First-principles data

Formula & Space group & Case & Method & Remark & Result \\
\hline
TiN(001)/a-ZrO2/TiN(001) stack with 5.2 extra O atoms per nm² & - & Zr atom (bonded to 7 O at 1.99 to 2.79 Å; bonded to the added O; 3.6 Å into the amorphous ZrO2 from the electrode's outer plane) at interstitial O (1.7 Å into the amorphous ZrO2 from the electrode's outer plane) in a stack & r2SCAN ΔSCF & atoms' shifts narrowly missed their lab check; one small model of the interface; includes a wider rearrangement of the stack; atoms move off their sites; the oxide's binding energies are probably too high & Zr 3d chemical shift with respect to ZrF4 vapour (solid's binding energy from the Fermi level, vapour's from the vacuum level) -9.64 eV \\
4H-SiC & P63mc & F on C's site, 4H polytype, charge 0, spin 1/2, on the quasi-cubic site of C, about Cs symmetry, nucleus: C with 4 Si at 1.87 to 1.89 Å, 4.4 Å from the atom with the most spin, mean of 2 alike & PBEsol on HSE06 geometries & - & ¹³C isotropic hyperfine parameter a_iso 33.0 MHz; dipolar part of the ¹³C hyperfine interaction, (A∥ − A_iso)/2 1.67 MHz; spin density integrated over the atom's Voronoi cell 0.019 electrons \\
AlN & - & Si_Al defect, charge -1, atom: Si with 3 N at 1.80 to 1.82 Å and 2 Al at 2.45 Å, part of the defect & PBEsol ΔSCF on r2SCAN geometries & such values missed their lab check; the frozen core may make Si's shifts 10 to 20% too large & Si 2p core-level binding energy shift relative to substitutional Si on the Al site in charge state +1 -2.56 eV \\
AlHF adsorbed on Rh(111) & - & - & r2SCAN+rVV10//rev-vdW-DF2 & the same calculation in rev-vdW-DF2 missed its lab check; a bond is so stretched that an adsorbate may be little more than its pieces; the slab's lower magnetic state isn't used & formation energy using bulk aluminum and the gas-phase HF molecule as references -3.84 eV \\
underdense amorphous InGaZnO4 of density 5.53 g/cm³ & - & O atom (bonded to 3 In and 1 Ga; 3.41 Å from the defect) at an O vacancy holding two H (charge +2; as one H on metal and a hydroxyl; the missing O was bonded to 1 In, 1 Ga and 1 Zn; nearest metals Zn at 1.9 Å, In at 2.1 Å, Ga at 2.7 Å, Zn at 3.4 Å and Zn at 3.4 Å) & DFT-r2SCAN & not checked against measurements; a learned potential made the glass; without the cell's charged background, about 0.2 eV higher per unit of positive charge; with the core hole its sign may differ & ΔEB(O 1s, initial state) with respect to the pristine-film O average 0.73 eV; initial-state O 1s core-level shift (CLS) from the same atom's binding energy in the pristine structure 0.17 eV \\
a-In-Ga-O (In:Ga = 1:5) containing an F_i defect & - & site of a twofold-coordinated fluoride anion at charge -1, F–Ga and F–In distances of 1.95 and 2.30 Å respectively, Fermi energy at the conduction band edge, with respect to ½F2 & DFT-r2SCAN & a learned potential made the glass; not checked against measurements; one site in one model & formation energy in charge state -1 -3.42 eV \\
neutral K atom interacting with a neutral Pt atom in vacuum & - & putative electronic ground state & scalar-relativistic r2SCAN & - & E(HOMO) at a distance of 2.2 Å -4.05 eV \\
dissociation of adsorbed RhCl(CO)2 into adsorbed Rh(CO)2 and an adsorbed Cl atom on Si-terminated MnP-type RhSi(011) (axes b < a < c) & - & - & harmonic transition-state theory on rev-vdW-DF2 & this method missed its lab check on barriers; it probably has a faster way to split & log10(kf/s⁻¹) at 200 °C 11.2; log10(kf/s⁻¹) at 300 °C 11.5; log10(kf/s⁻¹) at 400 °C 11.7; log10 of the site-normalized backward rate constant in s⁻¹ at unit coverages, 300 °C 5.1; log10 of the reaction probability per incident gas molecule at 300 °C 0.0 \\
pristine W(110) & - & reaction Hf(NMe2)4 → C8H23HfN4* + H* (by C-H scission; Hf(NMe2)4 = tetrakis(dimethylamido)hafnium) at a full inhibitor layer of butanoic acid (bound by nPrCOOH → C4H7O* + O* + ½ H2; 4.0 per nm²), 1.48 nm² surface unit cell, gas-phase pressure of 10 Pa & transition-state theory on r2SCAN+rVV10 & not checked against measurements; a product has no bond to the surface, and might desorb; an unconfirmed saddle; with estimated vibrations & base-10 logarithm of the reverse rate coefficient in s⁻¹ at 250 °C 11.2 \\
gaseous CH2tBu & - & name: neopentyl radical & CCSD(T)//ωB97X-D3(BJ) & not checked against measurements & ionization energy without geometry relaxation 8.21 eV; IP_ad (cation rearranges during geometry optimization) 6.60 eV; E(neutral) − E(anion) at the anion's equilibrium geometry 0.56 eV \\
vapor-phase conversion of Al(C2H5)3 and AlH3 into AlH(C2H5)2 and AlH2(C2H5) by exchange of ligands & - & - & PW6B95-D3(BJ)//ωB97X-D3(BJ) & not checked against measurements & H(TS) − ΣH(isolated starting reactants) at 298 K for step 2 of 2 on the singlet path -73.5 kJ/mol \\
gaseous RuOF2 & - & name: difluorooxoruthenium & ωB97M-V//ωB97X-D3(BJ) & not checked against measurements; a ground state's spin is unsure & adiabatic ionisation potential (AIP) 10.87 eV \\
α-Al2O3(0001) (hydroxylated, bridging OH: 15.3 nm⁻²) & - & band of the O-H stretch of weakly hydrogen-bonded OH bonded to two Al (the lower in wavenumber of 2 such; one mode per cell) at the reacting site after the step O-H* + MoOCl4 → O-MoOCl3* + HCl, 1.4 nm² surface cell & DFT-PBEsol & not checked against measurements; the product may have lower forms & surface-normal component of the infrared intensity per cell 94 km/mol \\
amorphous In-Ga-Zn oxide (In:Ga:Zn = 5:1:6) & - & O atom (bonded to 1 In and 3 Zn; 2.82 Å from the defect) at interstitial H (charge -1; as a hydroxyl; nearest metals Zn at 2.1 Å, In at 2.4 Å, Zn at 2.5 Å, Zn at 2.6 Å and Zn at 2.9 Å) & DFT-r2SCAN & not checked against measurements; a learned potential made the glass; the structure isn't a minimum in HSE06; it may ionize in a larger cell; metals trap two of the electrons, and in HSE06 such forms are almost never as stable as charge +1; includes a lasting rearrangement of the glass; without the cell's charged background, about 0.2 eV higher per unit of positive charge; with the core hole its sign may differ & ΔEB(O 1s, initial state) with respect to the pristine-film O average -0.12 eV; initial-state O 1s core-level shift (CLS) from the same atom's binding energy in the pristine structure 0.19 eV \\
pristine RuAl (110) facet & - & surface Ru atom (bonded to 6 Al and 4 Ru, and to 3 C and Ru of the adsorbate; 0.4 Å above the adsorbate-free surface's top heavy atom) beside reacted (benzene)(1,3-cyclohexadiene)ruthenium (split into C12H13Ru (on Al and Ru) and H (on Ru)), θ = 1.00 nm⁻² & r2SCAN on r2SCAN+rVV10 geometries & other products may be lower & ground-state q_Bader(Ru) -1.07 e; net Bader charge of the core-ionized ruthenium atom, core-hole charge included -1.05 e \\
N DB with two Ga back bonds and one Al back bond near the Si3N4/Al0.25Ga0.75N interfaces on the polar faces & - & 1.0 Å into the Al0.25Ga0.75N from interface 2, the N face, (000-1), of Al0.25Ga0.75N against Si3N4, total charge 0, reaction: N-H + H′2 → N-H′ + HH′ & DFT-HSE06 & one path at one site in one model; an end point may not be fully relaxed; more than one step, with one saddle converged; the path dips below its end; not checked against measurements & reverse barrier 1.56 eV \\
bare Cu(111) surface & - & Si atom (in Br3Si; bonded to 3 Br, and to 3 Cu of the surface) of reacted SiBr4 (split into Br3Si (on Cu) and Br (on Cu)), θ = 1.14 nm⁻² & RPBE ΔSCF on r2SCAN+rVV10 geometries & not checked against measurements; other products may be lower & shift in Si 2p3/2 core ionisation energy (binding energy plus adsorbate-free surface work function) relative to silicon attached to 4 Br in SiBr4 gas -3.45 eV \\
D019 Mg0.25Cd0.75 & P63/mmc, no. 194 & r2SCAN-relaxed structure & DFT-HSE06 & - & ballistic conductance per unit area across the (0001) plane 0.538 ×10¹⁵ S/m²; ballistic conductance per unit area across the (10-10) plane 0.536 ×10¹⁵ S/m²; ballistic conductance per unit area across the (11-20) plane 0.548 ×10¹⁵ S/m²; ballistic conductance per unit area across the (10-11) plane 0.559 ×10¹⁵ S/m² \\
neutral W atom interacting with a neutral Bi atom in vacuum & - & lowest electronic state found, relative to the separated-atom limit & scalar-relativistic CCSD(T) & not checked against measurements; lacks spin-orbit coupling, which matters here & interaction energy ΔE_int at 2.2 Å -0.933 eV; interaction energy ΔE_int at 2.4 Å -2.133 eV \\
AlCl3 adsorbed on the clean β-Ga2O3(010) surface & - & coverage 0.73 per nm², reacted: split into AlCl2 (on Ga and O) and Cl (on Ga), 1 Al-Cl bond opened & r2SCAN+rVV10 & not checked against measurements; counts from the monomer, though the vapour can be largely dimers; the surface is metastable, as it has a lower form; other products may be lower & energy of reactive adsorption from the gas phase, negative for exothermic adsorption -4.70 eV \\
amorphous HfO2 with 6.7 OH/nm² & - & reaction Hf(NEtMe)4 → HfC12H32N4(H)* (in which the surface's O-H bond parts, with what it took from the surface in brackets; Hf(NEtMe)4 = tetrakis(ethylmethylamido)hafnium) at a full inhibitor layer of aniline (bound by aniline + OH* → C6H6N* + H2O; 4.2 per nm²), surface cell area 1.19 nm² & r2SCAN+rVV10 & a surface atom is drawn up, over an unknown barrier; an unconfirmed saddle; one patch of a glass that a learned potential made & reacting N-H distance at the transition state 1.15 Å; reacting O-H distance at the transition state 1.44 Å; reacting Hf-O distance at the transition state 4.69 Å \\
interstitial La in amorphous Si2N2O & - & charge q = +1, average of all cells & DD-PBE0 on r2SCAN geometries & not checked against measurements; a learned potential made the glass; the guest binds to a flaw of the glass in some cells; a lower path may be missing & migration barrier over 10 Å from the lowest-energy site 6.42 eV \\
non-polar Pbcn phase of HfO2 with 75% of the cations replaced by Zr & - & zero pressure, one Zr24Hf8O64 SQS & DFT-PBEsol & not checked against measurements & total energy relative to the ferroelectric orthorhombic phase (Pca21) 96.5 meV per formula unit \\
neutral He atom interacting with a neutral Ba atom in vacuum & - & lowest electronic state found, relative to the separated-atom limit & scalar-relativistic CCSD(T) & not checked against measurements & interaction energy ΔE_int at 2.4 Å 0.494 eV; interaction energy ΔE_int at 2.6 Å 0.355 eV; interaction energy ΔE_int at 2.8 Å 0.269 eV; interaction energy ΔE_int at 3 Å 0.207 eV; interaction energy ΔE_int at 3.25 Å 0.147 eV; interaction energy ΔE_int at 3.5 Å 0.101 eV \\
CH3N(C)CH2CNCH* + O* → CH3N(C)CH2CNC* + OH* on Ni(111) & - & - & RPBE//rev-vdW-DF2 & - & barrier height from the separately adsorbed reactants 1.35 eV \\
ZnF2 on the (110) surface of molybdenum & - & - & detailed balance with unit sticking on optB88-vdW//rev-vdW-DF2 & the same calculation in rev-vdW-DF2 missed its lab check on binding energies; an adsorbate has partly split; some starts fell apart, so it may be short-lived & log₁₀ of the desorption rate coefficient in s⁻¹ at 200 °C -14.0; log₁₀ of the desorption rate coefficient in s⁻¹ at 300 °C -8.9; log₁₀ of the desorption rate coefficient in s⁻¹ at 400 °C -5.4 \\
the reaction SiH2N(CH3)2* → SiHN(CH3)2* + H* on Si-terminated C49-TiSi2(021) (axes a < c < b) & - & - & harmonic transition-state theory on optB88-vdW//rev-vdW-DF2 & the same calculation in rev-vdW-DF2 missed its lab check on barriers & log10(kf/s⁻¹) at 200 °C 10.2; log10(kf/s⁻¹) at 300 °C 10.7; log10(kf/s⁻¹) at 400 °C 11.1; log10 of the site-normalized backward rate constant in s⁻¹ at unit coverages, 300 °C 6.9 \\
first transition state in the aqueous cleavage of the Si-O bond of Si((CH2)3NH2)(OH)2-OSiH3 (a cluster model of a low-k film or a silane's monolayer) by HF with H3O⁺ & - & 3 further explicit waters, etchant at 1 mol/L, its parts already together, associative path; at this point: Si-F forms & B3LYP-D4/C-PCM & - & length of the Si–O bond to the leaving group 1.681 Å; imaginary frequency magnitude 139 cm-1; interatomic distance r(Si-F) for the developing bond 2.204 Å; angle θ between the incipient bond and the bond to the leaving group (LG) 173 degrees \\
dissociative ionization of gas-phase MgH2 by electron impact to give MgH⁺ + H + 2e⁻ & - & - & B2GP-PLYP-D3(BJ)//ωB97X-D3(BJ) & not checked against measurements & Eth (thermochemical, 0 K) 9.84 eV \\
C2F5⁻(g) → CF3CF(g) + F⁻(g) & - & parent molecule: pentafluoroethyl radical & ωB97M-V//ωB97X-D3(BJ) & not checked against measurements & dissociation energy (T = 0 K) 3.32 eV \\
calcium-doped Hf0.5Zr0.5O2 in the polar Pca2_1 phase, Ca on 3.12% of cation sites with compensating V_O on 1.56% of O sites & - & in-plane lattice fixed to the polar phase's (001) plane at -2% biaxial strain, most stable orientation of this phase, one Zr16Hf15CaO63 special quasirandom structure & DFT-PBEsol & not checked against measurements & calculated E_gap (counting any defect levels) 3.61 eV \\
monoclinic (P21/c) HfO2 with Al on 12.5% of the cation sites and compensating vacancies on 3.12% of the O sites & - & clamped to the polar phase's (111) plane at -2% biaxial strain, in its own lowest orientation, one quasi-random Hf28Al4O62 cell & DFT-r2SCAN & not checked against measurements & direction-averaged clamped-strain static permittivity 18.8; out-of-plane static dielectric constant at constant strain, long axis about 55° and twofold axis about 55° off the film normal, the normal lying in its acute angle 18.3; mean optical dielectric constant 4.35; lowest principal clamped static permittivity ε^S 14.0; middle principal static relative permittivity at fixed strain 19.2; largest principal static dielectric constant at fixed strain 23.3 \\